First-principles data

At the DFT (r2SCAN) level, Ag2Cu3In (P3m1) shows a lattice constant a of 2.884 Å and a c-axis lattice parameter of 25.99 Å.
According to DFT (r2SCAN), ordered Sn0.375Si0.625 (P3m1) has a lattice constant a of 4.095 Å and a c-axis lattice parameter of 13.80 Å.
At the DFT (r2SCAN) level, Re incorporated on the Al sublattice (ReAl) in L12 TiAl3 (1 out of 24) shows a lattice constant a of 3.950 Å, a mean distance between the dopant and its 12 nearest neighbours of 2.750 Å and a relative change in mean atomic volume of -0.432 %.
At the DFT (r2SCAN) level, Cr incorporated on the Sn sublattice (CrSn) in a sheet of WSnS4 (1 out of 6) shows a lattice constant a of 3.350 Å, a unit-cell parameter b of 6.145 Å, a geometric thickness (center to center of the outermost atoms) of 3.118 Å, a mean distance between the dopant and its 6 nearest neighbours of 2.416 Å and a per-atom area change ΔA/A_0 of -2.766 %.
At the DFT-PBEsol level, Pt incorporated on the Au sublattice (PtAu) in UAu2 (P6/mmm) (1 out of 24) (remark: not the ground state) shows a lattice constant a of 4.774 Å, a c-axis lattice parameter of 2.928 Å, a mean distance between the dopant and its 11 nearest neighbours of 2.957 Å and a relative change in mean atomic volume of -0.380 %.
According to DFT-PBEsol, Ga3Al3PAs5 (Pmm2) has a lattice constant a of 3.984 Å, a unit-cell parameter b of 11.96 Å and a c-axis lattice parameter of 5.617 Å.
At the DFT (r2SCAN) level, Fe incorporated on the In sublattice (FeIn) in rock-salt InP (Fm-3m) (dopant: Fe, 25%) shows a lattice constant a of 5.424 Å, a mean distance between the dopant and its 6 nearest neighbours of 2.727 Å and a relative change in mean atomic volume of -3.751 %.
At the hybrid DFT (HSE06) level, Ge incorporated on the N sublattice (GeN) (site 2 of 2) in orthorhombic ZnSiN2 (1 out of 16) shows a lattice constant a of 5.398 Å, a unit-cell parameter b of 6.370 Å, a c-axis lattice parameter of 5.070 Å, a mean distance between the dopant and its 2 nearest neighbours of 2.200 Å and a relative change in mean atomic volume of 5.817 %.
At the DFT-PBEsol level, Cr3FeB2 (Fmm2) shows a lattice constant a of 4.176 Å, a unit-cell parameter b of 7.106 Å, a c-axis lattice parameter of 7.188 Å, a ρ of 7.270 g/cm3, a ⟨d_NN⟩ of 2.135 Å and an avg. distance from Fe to its 15 NNs of 2.476 Å.
At the DFT-PBEsol level, a thin (110)-oriented layer of Ti4MnIr (~8 Å thick) shows a lattice constant a of 4.273 Å, a unit-cell parameter b of 9.479 Å, a ⟨d_NN⟩ of 2.491 Å and a geometric thickness (center to center of the outermost atoms) of 6.540 Å.
At the r²SCAN+D3(BJ) level, Sb3AsTe3 (C2/m) shows a lattice constant a of 7.284 Å, a unit-cell parameter b of 4.205 Å and a c-axis lattice parameter of 27.94 Å.
At the DFT (r2SCAN) level, YV2Al4 (I4/mmm) shows a lattice constant a of 6.718 Å, a c-axis lattice parameter of 5.181 Å, a ρ of 4.242 g/cm3, a ⟨d_NN⟩ of 2.659 Å and a shortest interatomic distance d_min of 2.590 Å.